Simulation summary

Ar trapped at a vacancy of Mo in Mo3Al (Pm-3n) (Ar next to 6 Mo and 4 Al) was studied in r2SCAN, where its d$_{min}$(Ar-Mo) equals 2.54 angstrom, its d$_{min}$(Ar-Al) equals 2.64 angstrom and its distance from Ar to the nearest ideal Mo lattice site (vacant) equals 0.51 angstrom.